| compound | symmetry | theory | calculated E_gap [eV] |
|---|---|---|---|
| CuAuO | I4/mmm | DFT-HSE06 | 1.48 |
| ilmenite-type ZnSiO3 | R-3, #148 | DFT-HSE06 | 5.94 |